Calculated properties

- cubic BaSrHfSnO6 (F-43m, no. 216): DFT (r2SCAN) minimum tin–oxygen bond distance d_min 2.05 Å, minimum hafnium–oxygen bond distance d_min 2.07 Å, minimum barium–oxygen bond distance d_min 2.91 Å, minimum strontium–oxygen bond distance d_min 2.91 Å
- triclinic P2TeO7 (P-1, no. 2): DFT (r2SCAN) minimum phosphorus–oxygen bond distance d_min 1.48 Å, minimum tellurium–oxygen bond distance d_min 1.97 Å
- Pd5Se8 (F-43m): DFT (r2SCAN) minimum palladium–selenium bond distance d_min 2.47 Å
- rhombohedral Ca3Lu4O9 (R3, no. 146): DFT (r2SCAN) minimum lutetium–oxygen bond distance d_min 2.15 Å, minimum calcium–oxygen bond distance d_min 2.29 Å